Crystal	Space group	Case	Theory	Remark	Highest phonon wavenumber at q = 0 (without LO–TO splitting) [cm-1]
orthorhombic Cs1 Cu1 S1	Cmcm, #63	+1.2% uniaxial strain parallel to [010]	DFT-PBEsol	without LO-TO splitting	429
ScNiF6	R-3	at 1.5 GPa	DFT-r2SCAN	without LO-TO splitting	616
trigonal C2 Mo1 Nb2 Ta1	P3m1, #156	-	PET-OMAD-S (machine-learned potential)	without LO-TO splitting	659
rhombohedral As1 Br6 Li2 Rb1	R-3, #148	-	optB88-vdW	without LO-TO splitting	315